Si-I, B(Si)–Al(Si) complex
functional: HSE
Eb for (Al(Si)-B(Si)) (q = 0) formed from Al(Si) (q = -1) + B(Si) (q = -1) + 2 h⁺ (positive means attraction): 0.24 eV

Ca-Pd-Au compound Ca5Pd2Au2 (space group Cmce)
functional: r²SCAN
absolute value of eQV_zz/h at the gold nucleus: 24.5 MHz
highest zero-field quadrupole resonance frequency of the Au nuclei: 12.4 MHz

cesium gold phosphide (Cs5AuP2) (space group P6_3/mmc)
functional: r2SCAN+rVV10
Vzz(Au): -63.5 ×10²¹ V/m²
quadrupole asymmetry parameter for gold: 0.00
absolute value of eQV_zz/h at the gold nucleus: 840 MHz
highest zero-field quadrupole resonance frequency of the Au nuclei: 420 MHz

Y-Pt-Ga compound Y8PtGa2 (space group C2/m)
functional: r²SCAN
Vzz(Pt): -2.74 ×10²¹ V/m²
quadrupole asymmetry parameter for platinum: 0.05

Bi2Te2S on PtSeS
functional: r2SCAN+rVV10 with HSE06 band edges
remark: this method failed a lab check: barrier for holes
valence band step from Bi2Te2S to PtSeS: -0.981 eV

Fe-Pt-Au compound FePt6Au (space group P4/mmm)
functional: r2SCAN with spin–orbit coupling
magneto-crystalline anisotropy energy E_MCA: 1.1 meV per magnetic atom

Ga2AsP(100) [zincblende (110)]/Bi2O2Se(103) stack
functional: r2SCAN+rVV10 with HSE06 band edges
conduction band step from Bi2O2Se to Ga2AsP: 1.75 eV

Ni/Ge(001) metal-semiconductor junction
functional: r²SCAN
interface energy per unit area: 0.24 J m⁻²

Pd4AuSn (space group C2/m)
functional: r²SCAN
Vzz(Au): 12.6 ×10²¹ V/m²
quadrupole asymmetry parameter for gold: 0.43
absolute value of eQV_zz/h at the gold nucleus: 167 MHz
highest zero-field quadrupole resonance frequency of the Au nuclei: 86.2 MHz

NbCoB2 (space group Pnma)
functional: r2SCAN with spin–orbit coupling
MAE density: 0.27 MJ/m³
magneto-crystalline anisotropy energy E_MCA: 0.064 meV per magnetic atom

2D heterostructure HfSSe/Bi2Te2S
functional: r2SCAN+rVV10 with HSE06 band edges
conduction band step from Bi2Te2S to HfSSe: 0.278 eV

Ba-Au-Zn-Sn compound BaAuZn2Sn (space group I4mm)
functional: r²SCAN
absolute value of eQV_zz/h at the gold nucleus: 56.0 MHz
highest zero-field quadrupole resonance frequency of the Au nuclei: 28.0 MHz
quadrupole asymmetry parameter for zinc: 0.24

Ta3Fe8Ga (space group P3m1)
functional: r2SCAN with spin–orbit coupling
gallium orbital moment m_orb for S ∥ c: -0.002 μB
orbital moment of Ga for a-axis magnetisation: -0.005 μB

KCo2S2 (space group I4/mmm)
functional: r2SCAN with spin–orbit coupling
cobalt orbital moment m_orb for S ∥ c: 0.080 μB
sulfur orbital moment m_orb for S ∥ c: 0.002 μB
orbital moment of S for a-axis magnetisation: 0.002 μB

ScRuPtZn (space group Pmmm)
functional: r²SCAN
Vzz(Pt): 21.0 ×10²¹ V/m²
quadrupole asymmetry parameter for platinum: 0.67

strontium gold zinc silicide (SrAu2ZnSi) (space group I-4m2)
functional: r²SCAN
Vzz(Au): 18.2 ×10²¹ V/m²
quadrupole asymmetry parameter for gold: 0.78